Computed values

crystal; space group; case; theory; remark; result
PbGe; P6_3mc; -; LDA (VWN); -; "density of electronic states g(E) within roughly 0.2 eV on either side of the Fermi level 0.189 states/eV per atom; mean Fermi velocity ⟨vF⟩ 4.910 10⁵ m/s"
WMoSe4; -; 2D sheet, +2% biaxial strain in its plane; MACE-MPA-0 (machine-learned potential); without LO-TO splitting; top zone-centre optical mode 310 cm-1
CdMnO2; R-3m; -1.2% biaxial strain in the (0001) plane; DFT-r2SCAN; -; net magnetization 1.25 Bohr magnetons per atom
Mo4S5Se3; P3m1; -; GFN1-xTB (tight binding); doubtful: it relaxed to a cell whose proportions differ from the given one's by over 8%; hole effective mass (harmonic mean over directions) 1.111 m₀
Ti2Pt2GeSi; R3m; -; optB88-vdW; -; calculated Eg (direct) 1.176 eV
AlCo2Ni; P21/m; on the lattice of IrCo2Ni; DFT-r2SCAN; -; net magnetization 0.89 Bohr magnetons per atom
PbHfO3; I4/m; -; DFT-PBEsol; doubtful: it includes the strain energy of another functional's geometry; total energy with respect to the Pm-3m structure 89.07 meV atom⁻¹
TiWO5; Amm2; +6.75% shear strain between [100] and [010]; DFT-PBE; -; density of electronic states g(E) within roughly 0.2 eV on either side of the Fermi level 0.090 states/eV per atom